Computed values

Crystal & Symmetry & Method & Elastic Debye temperature [K] \\
\hline
Cd$_{2}$HgS$_{3}$ & No. 9 & r2SCAN & 193.8 \\
U2SbN2 & P-3m1 & PBEsol & 316.5 \\
Mg$_{3}$Cd$_{2}$ZnSe$_{6}$ & No. 156 & PBEsol & 214.1 \\
PbWO$_{3}$ & No. 65 & SevenNet-0 (machine-learned potential) & 207.1 \\